Crystal & Space group & Case & Method & Remark & Result & lab value \\
\hline
KZnP & P63/mmc & (11-20) surface, 6.1 Å film & HSE06 & - & ionization energy 4.35 eV & - \\
(010)-oriented Bi2S2Se surface & Immm & 13.8 Å thick film & rev-vdW-DF2 & doubtful: it includes the strain energy of another functional's geometry & surface energy 0.33 J/m2 & - \\
(11-20)-oriented trigonal Li2ZrF6 surface & - & 10.0 Å thick film & r2SCAN & - & electron affinity 2.17 eV & - \\
PdZn7 & Fm-3m & Co substituting for Pd, 1 in 4 & r2SCAN & - & lattice constant a 7.603 Å; mean distance from the doped site to its 12 nearest neighbours 2.628 Å; change in volume per atom -1.330 % & - \\
Ba2AuAg3Sn4 & P-4m2 & - & SCAN+rVV10 & - & density of states within about 0.4 eV of the Fermi level 0.459 states/eV per atom & - \\
YCo3Cu2 & P6/mmm & Ir dopant on a Co site (Ir_{Co}), on 1 of 18 sublattice sites & r2SCAN & - & density of states within about 0.4 eV of the Fermi level 0.619 states/eV per atom; spin polarisation near the Fermi level -39.45 %; net spin moment of the cell 25.15 μB; largest spin moment on one atom 1.781 μB & - \\
hexagonal La2O3 & - & Si dopant on an O site (Si_{O}) (6-fold site), Si doping level: 11.1% & r2SCAN & - & lattice constant a 4.022 Å; lattice constant c 6.512 Å; mean distance from the doped site to its 6 nearest neighbours 3.010 Å; change in volume per atom 11.39 % & - \\
NiPdSe2 & Pnnm & - & r2SCAN & - & density 7.844 g/cm³; mean distance to the nearest neighbour 2.448 Å; mean distance from Pd to its 8 nearest neighbours 2.677 Å; mean distance from Ni to its 8 nearest neighbours 2.607 Å & - \\
full-Heusler MnCo2Al & - & Zn dopant on a Mn site (Zn_{Mn}), on 1 of 8 sublattice sites & MACE-MPA-0 (machine-learned potential) & - & substitution energy 0.42 eV & - \\
Al5S6 & C2/m & - & PBEsol & - & volume 17.1 Å³/atom & - \\
W4Pt5Cu & P4/mmm & (110) surface, 7.7 Å film & HISS & - & computed band gap 0.00 eV & - \\
MnAlGe & Pnma & neutral Mn antisite on the Ge site (Mn_{Ge}), supercell size: 24 atoms, reference: pure elements & r2SCAN & doubtful: the cells may be in different spin or electronic states, so their differences needn't come from the stated change & formation energy 0.98 eV & - \\
PdCu6Zn & P-6m2 & - & r2SCAN+rVV10 & - & density of states within about 0.4 eV of the Fermi level 0.315 states/eV per atom & - \\
(0001)-oriented hcp Sn surface & - & 21.3 Å thick film & HSE12 & - & computed band gap 0.00 eV & bulk Sn (α): band gap 0.0 eV (0 K, direct) \\
Tl5F3Br2 & C2/m & S substituting for Br, 16.7% S & rMS-RPBEl & - & net spin moment of the cell 0.999 μB; largest spin moment on one atom 0.298 μB & - \\
(110)-oriented V3Ru surface & Fm-3m & 6.3 Å thick film & HSE06 & - & work function 4.81 eV & - \\
LaScNiS3 & P21/m & (010) surface, 5.6 Å film & PET-OMat-S (machine-learned potential) & - & surface energy 0.96 J/m2 & - \\
Ni4Zn & I4/m & - & r2SCAN & - & density of states within about 0.2 eV of the Fermi level 0.889 states/eV per atom; spin polarisation near the Fermi level -60.02 %; largest spin moment on one atom 0.583 μB & - \\
SmCuSb2 & P4/nmm & - & HSE06 & - & computed band gap 0.00 eV & - \\
ScInGa2N4 & C2/m & - & PET-OMAD-S (machine-learned potential) & - & volume 10.7 Å³/atom & - \\
HfCrRuAl & F-43m & Mo substituting for Cr, 1 in 8 & r2SCAN+rVV10 & doubtful: the moment doesn't fit the electron count, so bands are partly filled on this k-mesh & net spin moment of the cell 23.78 μB; largest spin moment on one atom 3.244 μB & - \\
(110)-oriented Ba2Bi2S5 surface & C2/m & 9.7 Å thick film & SOGGA & doubtful: it includes the strain energy of another functional's geometry & surface energy 0.40 J/m2 & - \\
ZrS2Br2 & P-1 & two-dimensional (2D) nanosheet, 2-layer slab & r2SCAN+D3(BJ) & - & hole mass (harmonic mean over directions) 3.074 m_e & - \\
TiNb2As & I-4 & - & PBEsol & - & volume 16.6 Å³/atom & - \\
V5Ir & Cmmm & - & MS1 & doubtful: it includes the strain energy of another functional's geometry & formation energy -0.37 eV/atom & - \\
SbS2 & C2/m & - & r2SCAN+D4 & doubtful: it includes the strain energy of another functional's geometry & formation energy -0.29 eV/atom & - \\
(001)-oriented Ca3Pd2As4 surface & C2/m & 16.1 Å thick film & rMS-RPBEl & - & computed band gap 0.00 eV & - \\
Hf5Fe4Al & P4/mmm & - & PBEsol & - & net magnetic moment 0.10 μB/atom & - \\
Rh7Ni2 & P-31m & Fe substituting for Ni, 1 in 6 & r2SCAN & - & lattice constant a 4.606 Å; lattice constant c 6.488 Å; mean distance from the doped site to its 12 nearest neighbours 2.638 Å; change in volume per atom 0.292 % & - \\
Sr2TlSbO6 & R-3 & Ge substituting for Tl, 1 in 4 & HSE06 & - & substitution energy -1.76 eV & - \\
C40 CrSi2 & P6222 & Y substituting for Cr, 1 in 9 & AM05 & doubtful: the moment doesn't fit the electron count, so bands are partly filled on this k-mesh & net spin moment of the cell 0.689 μB; largest spin moment on one atom 0.130 μB & - \\
(110)-oriented FePtCu surface & Imm2 & 8.6 Å thick film & HISS & - & net magnetic moment 1.21 μB/atom & - \\